Simulation summary

Ni4AgS8 [F-43m] / PBEsol / density of states within about 0.4 eV of the Fermi level 0.519 states/eV per atom
Rh4PdAl5 [P4/mmm], neutral point defect Pd_{Rh} (site 2 of 2), 40 atoms per supercell / r2SCAN / density of states within about 0.4 eV of the Fermi level 0.316 states/eV per atom
Cu3SbSe4 [P-43m], point defect Sn_{Sb}, on 1 of 4 sublattice sites / r2SCAN / density of states within about 0.4 eV of the Fermi level 0.428 states/eV per atom
InGa6N4Sb3 [Cm] / LDA / density of states within about 0.4 eV of the Fermi level 0.229 states/eV per atom
HfTiMoSi6 [P2] / HSE06 / density of states within about 0.4 eV of the Fermi level 0.223 states/eV per atom
Y4SiSeS2 [P2/m], neutral point defect v_{Se}, 32 atoms per supercell / PBEsol / density of states within about 0.4 eV of the Fermi level 0.350 states/eV per atom
cubic Laves phase TiCo2 / LDA / density of states within about 0.4 eV of the Fermi level 1.404 states/eV per atom
MoCo3Si4 [R3], point defect Al_{Si} (next to 6 Co, 1 Mo and 6 Si), on 1 of 16 sublattice sites / r²SCAN+SOC / density of states within about 0.4 eV of the Fermi level 0.701 states/eV per atom
Sc6CuAuAl4 [I4/mmm] / r²SCAN+SOC / density of states within about 0.4 eV of the Fermi level 0.615 states/eV per atom
Zr2TiMnS6 [R3] / PBEsol / density of states within about 0.4 eV of the Fermi level 0.501 states/eV per atom / spin polarisation near the Fermi level -18.65 % / largest spin moment on one atom 3.656 μB
MnGa4 [R-3m], point defect Cu_{Ga}, on 1 of 24 sublattice sites / HSE06 / density of states within about 0.4 eV of the Fermi level 0.230 states/eV per atom / net spin moment of the cell 0.000 μB / largest spin moment on one atom 2.629 μB
Cu3Al [I4/mmm] / rev-vdW-DF2 / density of states within about 0.4 eV of the Fermi level 0.297 states/eV per atom
CuAl2O4 spinel, point defect W_{Al}, on 1 of 16 sublattice sites / AM05 / density of states within about 0.4 eV of the Fermi level 0.454 states/eV per atom / spin polarisation near the Fermi level -61.67 % / net spin moment of the cell 5 μB / largest spin moment on one atom 0.487 μB
YAlGe [I4/mmm], neutral point defect v_{Al}, 30 atoms per supercell / HSE06 / density of states within about 0.4 eV of the Fermi level 0.303 states/eV per atom
L12 AuCu3, point defect In_{Cu}, on 1 of 24 sublattice sites / r²SCAN+rVV10+SOC / density of states within about 0.4 eV of the Fermi level 0.296 states/eV per atom
Pt9Pd2Sb [P4/mmm], neutral Pt vacancy (site 2 of 4), 24-atom cell / r²SCAN+D3(BJ)-ATM+SOC / density of states within about 0.4 eV of the Fermi level 0.980 states/eV per atom